DFT results

Q: What does r²SCAN+rVV10 give for the clean MgO(100) surface with an adsorbed Pt_6 cluster (minimum-energy surface-parallel geometry) (remark: the program warned about an electronic state; the flat form isn't level)?
A: The minimum Pt–Pt distance within the cluster is 2.52 Å, the nearest-neighbour distance to surface O is 2.18 Å, the cluster net charge from Bader analysis is -0.86 e, the total Hirshfeld spin moment of the cluster is 3.8 μ_B and the binding energy of the cluster to the surface, relative to the free cluster in the same frozen geometry (positive if bound) is 3.97 eV.